gaseous CoCp(C2Me2)(CO)⁺ (doublet, cation of: (2-butyne)(carbonyl)(cyclopentadienyl)cobalt) was studied in ωB97X-D3(BJ), where its shortest central atom–ligand distance d(Co–C) equals 1.846 Å, its longest Co–C distance from the central atom to a ligand equals 2.175 Å, its C-Co-C2Me2 angle equals 99 degrees, its C–Co–Cp bond angle equals 126 degrees and its C2Me2-Co-Cp angle equals 131 degrees.